Compound  Space group  Case  Method  Result
silicon  Fd-3m, no. 227  interstitial Al in the core of the full 60° dislocation, Burgers vector 1/2⟨110⟩, line along ⟨110⟩, glide plane (111), core structure: glide set, with a 5/7 ring and its core atoms paired along the line, one defect per 15.4 Å of line  DFT-r2SCAN  dNN(Al) at the dislocation core, q = +1 2.74 Å; net atomic charge of Al at the dislocation core from Löwdin population analysis, charge state +1 0.26 e; core-centre distance of the minimum-energy site, charge +1 0.9 Å; excess Voronoi volume, in the undecorated dislocation core, of the lowest-energy site for defect charge +1 6.4 %
zirconium  P6_3/mmc, no. 194  substitutional Al on the Zr site at a prismatic ⟨a⟩ edge dislocation, slip vector 1/3⟨11-20⟩, slip plane (1-100), dislocation line parallel to [0001], linear defect density 1 per 10.2 Å  DFT-PBEsol  distance between Al and its closest neighboring atom at the core 2.83 Å; Löwdin charge on Al at the dislocation core -0.59 e; distance of the lowest-energy site from the dislocation core centre 1.7 Å; excess Voronoi cell volume at its preferred segregation site in the solute-free core -4.2 %